First-principles data

With PBEsol+U, we obtain for trigonal SrCoAsO6(11-20) surface in P312 (film 9.7 angstroms in thickness) a magnetic moment of 0.22 μB/atom.
With PET-OMat-S (machine-learned potential), we obtain for trigonal Ni4Co8Pd3Pt in P3m1 a modulus of rigidity (Hill average) of 84.33 GPa, a VRH Young's modulus of 220.3 GPa, an elastic stiffness c11 of 322.6 GPa, an elastic stiffness c12 of 145.2 GPa, an elastic stiffness c13 of 107.5 GPa and an elastic stiffness c33 of 340.3 GPa.
Calculations on orthorhombic HfZrMo2Si2 in Pmn21 with r2SCAN+SOC (remark: doubtful: it includes the strain energy of another functional's geometry) yield a mixing energy relative to HfMoSi and ZrMoSi in the Pnma structure of 1.184 meV per atom.
Calculations on orthorhombic Sc6Ru5Ge in Immm with PBEsol (remark: without LO-TO splitting) yield a maximum zone-center phonon frequency (no LO-TO splitting) of 306 cm⁻¹.
Calculations on orthorhombic WNiIrCo in Ama2 with r²SCAN (remark: doubtful) yield a bulk modulus B_0 of 291 GPa.
Calculations on orthorhombic Hf4Bi3Sb5 in Fmm2 with r2SCAN+SOC (remark: doubtful) yield a density of states within about 0.4 eV of the Fermi energy of 0.327 states/eV per atom.
Calculations on triclinic MgZn4Cd3S2Se2Te4 in P1 with HSE06 yield a volume per atom of 27.6 Å³ per atom.
With LDA, we obtain for a Ga dopant on a Zn site (Ga_Zn) in monoclinic Rb2ZnAsH in P21/m (1 of 6 replaced) a cell spin magnetic moment of 1 Bohr magnetons and a maximum site-projected spin moment of 0.323 Bohr magnetons.